* C₃H₁₂AlN (R3m, #160): rVV10 (remark: doubtful) mean electron mass 1.76 m_e
* C16H22O8 (P-1), at 2 GPa: PET-OMat-S+D3(BJ) (machine-learned potential) lowest optical phonon at the zone centre (negative if imaginary) 76.63 cm⁻¹
* intermetallic MgPd₅Zn₂ (I4/mmm, #139): PET-MAD-S 1.6 (machine-learned potential) (remark: without LO-TO splitting) top optical phonon 251 cm-1
* intermetallic Nb₄Ag (I4/m, #87), same cell size and shape as Mo₄Ag: r²SCAN elastic constant C33 341.4 GPa, elastic constant C44 77.06 GPa, Poisson's ratio (Hill average) 0.374, longitudinal speed of sound in a polycrystal 5.890 km/s, transverse speed of sound in a polycrystal 2.641 km/s, elastic Debye temperature 352.1 K
* SrPbGe₂O₆ (Fm-3m, #225), ε_[111] = +1.5%, uniaxial: rVV10 theoretical band gap 0.0 eV
* Ca3Cu3Ga6Sn2Si (C2): PBEsol volume 19 Å³/atom
* NaAg2AlF6 (Fm-3m), at 4.5 GPa: TASK (remark: doubtful) hole mass (harmonic mean over directions) 3.178 m_e
* VCu8 (I4/mmm), +3% uniaxial strain along [001]: SevenNet-0 (machine-learned potential) (remark: not the ground state) energy relative to the unstrained cell 2.277 meV/atom, uniaxial stress, positive in tension 2.084 GPa
* intermetallic Pd₂Au₃AgIn₃ (P-62m, #189), under an applied pressure of 5 GPa: r²SCAN volume 18 Å³/atom
* La₂OsRhSi₄ (lanthanum osmium rhodium silicide) (Amm2, #38): PET-OMAD-S (machine-learned potential) (remark: without LO-TO splitting) top optical phonon 397 cm-1
* intermetallic TiCo₃ (Pm-3m, #221), same cell size and shape as ZrCo₃: PBEsol bulk modulus 129 GPa
* Sc2CoIn8 (P4/mmm): PBEsol bulk modulus 74 GPa
* Ir₈Li₃ZnGe₄ (iridium lithium zinc germanide) (I4/mmm, #139), same cell size and shape as Co₈Li₃ZnGe₄: PBEsol theoretical band gap 0.0 eV
* intermetallic Pd₂Pb (P6₃/mmc, #194), +2% equibiaxial strain in (0001): vdW-DF-cx (remark: doubtful: the average over energy may be far from the value at the Fermi level itself, and can even change the other way) density of states within about 0.2 eV of the Fermi level 0.541 states/eV per atom
* Cd3Hg3SSe5 (P3m1): PET-OMat-S+D3(BJ) (machine-learned potential) shear modulus (Hill average) 13.54 GPa, Young's modulus (Hill average) 37.22 GPa, elastic constant C11 67.06 GPa, elastic constant C12 42.40 GPa, elastic constant C13 36.07 GPa, elastic constant C33 80.83 GPa
* InCrO2 (C2/m), -1.5% biaxial strain in the (010) plane: r²SCAN volume 12 Å³/atom
* intermetallic Al₈Sn (I4/mmm, #139): PET-MAD-S 1.6 (machine-learned potential) energy of formation 0.1 eV/atom
* Pb₃Nb₂O₈ (lead niobium oxide) (R-3m, #166): PBEsol energy of formation -2.0 eV/atom
* CsAgO (cesium silver oxide) (I4/mmm, #139), same cell size and shape as CsAuO: PBEsol theoretical band gap 1.4 eV
* AlAsO4 (P1): MACE-MPA-0 (machine-learned potential) energy of formation -2.0 eV/atom; vs experiment: AlAsO4 (P3121): formation enthalpy = -1431.1 kJ/mol (298.15 K)
* intermetallic Fe₂CoMn₃ (P2/m, #10), -0.5% equibiaxial strain in (010): PBEsol density of states within about 0.4 eV of the Fermi level 1.272 states/eV per atom, largest spin moment on one atom 1.155 μB, energy relative to the unstrained cell 0.987 meV/atom, mean in-plane stress, positive in tension -3.189 GPa
* intermetallic Sc₄FePt (P4/mmm, #123): PBEsol (remark: doubtful) lattice constant c 11.58 Å
* NdScSb (I4/mmm): PBEsol net moment 1.6 μB/atom
* rock-salt ZnS (Fm-3m), -2.4% biaxial strain in the (001) plane: PBEsol reflectance at 589 nm 29.93 %, refractive index at 589 nm 3.416, extinction coefficient at 589 nm 0.009, refractive index at 193 nm 1.470, extinction coefficient at 193 nm 2.463; vs experiment: unstrained ZnS (phase not stated): refractive index = 2.37 (mean index)
* FeRh2Al3 (P4/mmm): r²SCAN (remark: without LO-TO splitting) top optical phonon 404 cm-1
* Zr₂SiGeO₈ (I-4m2, #119): PBEsol hole mass (harmonic mean over directions) 2.720 m_e, median energy of the optical transitions 8.460 eV
* intermetallic RhCo₃Ni₂ (Amm2, #38), +2.4% equibiaxial strain in (001): PBEsol density of states within about 0.2 eV of the Fermi level 0.912 states/eV per atom, spin polarisation near the Fermi level -58.41 %, largest spin moment on one atom 1.814 μB, mean in-plane stress, positive in tension 9.040 GPa
* C₈H₆S₂ (P2₁/c, #14): r2SCAN+D3(BJ) lowest optical phonon at the zone centre (negative if imaginary) 35.62 cm⁻¹
* AgGa6Sn (Cmmm), Cmmm order: MACE-MPA-0 (machine-learned potential) (remark: doubtful: the cells may differ in a second way, such as a distortion that only some of them made, so their differences needn't come from the stated change) energy relative to the P4/mmm order 0.469 meV/atom
* Na₂GeN₂ (C2/m, #12): PBEsol (remark: doubtful) hole mass (harmonic mean over directions) 1.797 m_e
* Ti₂TaMoC₃ (titanium tantalum molybdenum carbide) (P1, #1): PBEsol density of states within about 0.4 eV of the Fermi level 0.409 states/eV per atom, energy relative to the P-1 order with 80% unlike pairs -4.577 meV/atom
* Ga₂SbBi (P-4m2, #115): r²SCAN bulk modulus 48 GPa